Calculated properties

When the second transition state in the aqueous oxidation of the In-As bond of InCl$_{2}$(H$_{2}$O)-AsH$_{2}$ (a cluster model of InAs) by H$_{2}$O$_{2}$ (3 further explicit waters, etchant at 1 mol/L, multistep oxidation; at this point: In-As breaks) is calculated with B3LYP-D4/C-PCM, the In–As distance to the leaving group is 3.259 Å and the magnitude of the imaginary vibrational frequency is 39 cm^-1.

We ran B3LYP-D4/C-PCM on the third transition state in the aqueous oxidation of the In-As bond of In(OH)2(H2O)-AsH2 (a cluster model of InAs) by H2O2 with H3O⁺ (3 further explicit waters, etchant at 1 mol/L, its parts already together, multistep oxidation; at this point: In-As breaks) (remark: the vibrations don't confirm a saddle) and found that its In–As distance to the leaving group is 3.952 Å and its magnitude of the imaginary vibrational frequency is 28 cm^-1.